{"formula": "intermetallic Ti5IrZn4", "sg": "P4/mmm", "xc": "r²SCAN", "mean Bader charge on titanium atoms [e]": 1.20, "mean Bader charge on iridium atoms [e]": -1.83, "mean Bader charge on zinc atoms [e]": -1.04}
{"formula": "ScAg2Si2", "sg": "I4/mmm", "xc": "r²SCAN", "interband ε2 at 3 eV": 13, "interband ε2 at 5 eV": 10}
{"formula": "Zn2Al2S5", "sg": "P21", "xc": "r2SCAN shifted to the HSE06 gap", "optical absorption edge at 1 μm⁻¹ (direct transitions only) [eV]": 4.37, "computed energy difference ΔE (absorption onset minus band gap) [eV]": 0.10, "optical absorption edge at 10 μm⁻¹ (direct transitions only) [eV]": 4.91, "direct absorption coefficient at 589 nm [per μm]": 0.00, "η_max of an ideal 0.5 μm thick solar cell (direct transitions only) [%]": 0.0}
{"formula": "neodymium nickel phosphide NdNi2P2", "sg": "I4/mmm", "xc": "r²SCAN", "interband ε2 at 3 eV": 10, "interband ε2 at 5 eV": 9.1}